HSE06 hybrid DFT run on O dangling bond (backed by one Si) with added CH3 near the interface of SiO2 on Si(001) (model 2), 3.8 Å deep in a-SiO2, measured from interface 2 (remark: one site in one model; its depth differs with its charge; the site was built around H, so may be tight; a lower structure may be missing; not checked against measurements) finished: passivation reaction energy (negative if exothermic) exchanging atoms with graphite and H2 molecules (Fermi level at mid-gap of Si) = -1.38 eV, passivation reaction energy (negative if exothermic) from CH4, releasing 1/2 H2 (Fermi level at mid-gap of Si) = -0.01 eV